Computed values

Bi₂InSc₃O₄ (space group Amm2, no. 38); PBEsol (remark: doubtful: the cell and its end members may not have kept one structure); ΔH_mix relative to Sc₂BiO₂ (I4/mmm) and In₂BiO₂ (I4/mmm): -7.059 meV per atom